With DFT (r2SCAN), we obtain for rhombohedral KScHf3N5 (No. 160) a shear elastic modulus of 112 GPa and a Young's modulus E of 275 GPa.